Computed values

Calculations on Po2S3 (space group Pnma, No. 62) with r2SCAN yield a density of 6.14 g/cm³, an energy above competing phases of 27 meV/atom, a cohesive energy of 2.63 eV/atom and a states at Fermi level of 0.04 per eV per atom.